DFT results

HISS predicts that Al₇NiCu₂Ru₄ (space group C2/m) has a N(E) within ~0.4 eV of E_F of 0.222 states/eV per atom.
MACE-MPA-0 (machine-learned potential) gives AuPtSe₂ (space group P2/m) a cell volume per atom of 23.3 Å^3/atom.
DFT (PBEsol) predicts that Bi₂Ba₃O₇ (space group I4/mmm) has a formation energy per atom of -2.06 eV/atom.
r2SCAN meta-GGA predicts that TiWO₄ (space group I4₁md) (+1.6% biaxial strain in the (001) plane) (remark: doubtful: the average over energy may be far from the value at the Fermi level itself, and can even change the other way) has a N(E) within ~0.4 eV of E_F of 0.489 states/eV per atom.
DFT (PBEsol) gives RuCs₂F₆ (space group Fm3̄m) a formation energy per atom of -2.36 eV/atom.
HSE06 hybrid DFT gives PdCaCl₄ (space group I4/mcm) a calculated minimum direct band gap of 2.512 eV.
PET-OMat-S+D3(BJ) (machine-learned potential) predicts that Ne (neon) (space group Im3̄m) (at 2 GPa) has a cell volume per atom of 15.1 Å^3/atom.
SCAN gives HfSnBr₆ (space group C2/m) (remark: doubtful: it includes the strain energy of another functional's geometry) a formation energy per atom of -1.39 eV/atom.